First-principles data

formula, symmetry, functional, result
trigonal W₂TiSi₂C₅, P3m1, r²SCAN+SOC, average volume per atom 11.9 A^3/atom
Al4N3P, P3m1, r²SCAN, density of electronic states g(E) within roughly 0.2 eV on either side of the Fermi level 0.036 states/eV per atom